{"formula": "Sc2GeN", "sg": "P63/mmc", "case": "(11-20) surface, 8.0 Å film", "xc": "HSE06", "remark": "doubtful: it includes the strain energy of another functional's geometry", "γ_surf [J m⁻²]": 1.62}
{"formula": "Ga7Al3", "sg": "C2/m", "case": "(110) surface, 15.3 Å film", "xc": "r2SCAN", "γ_surf [J m⁻²]": 0.61}
{"formula": "CaZnAs", "sg": "C2/m", "case": "(010) slab, 6.3 Å film", "xc": "HSE06", "γ_surf [J m⁻²]": 0.65}
{"formula": "Pb4SnTe5", "sg": "I4/mmm", "case": "(001) slab, 16.0 Å film", "xc": "HSE06", "γ_surf [J m⁻²]": 0.19}
{"formula": "BaMnIrAs2", "sg": "I-4m2", "case": "(100) slab, 7.9 Å film", "xc": "HSE06", "remark": "not the ground state; doubtful: it includes the strain energy of another functional's geometry", "γ_surf [J m⁻²]": 0.62}
{"formula": "Au4Sn2Bi3", "sg": "C2/m", "case": "(001) slab, 8.1 Å film", "xc": "r2SCAN", "γ_surf [J m⁻²]": 0.34}
{"formula": "BaLa2Se3", "sg": "P-3m1", "case": "(10-10) slab, 7.5 Å film", "xc": "HSE06", "remark": "doubtful: it includes the strain energy of another functional's geometry", "γ_surf [J m⁻²]": 1.08}
{"formula": "ReCr2O6", "sg": "P42/mnm", "case": "(001) slab, 9.0 Å film", "xc": "PBEsol", "γ_surf [J m⁻²]": 1.55}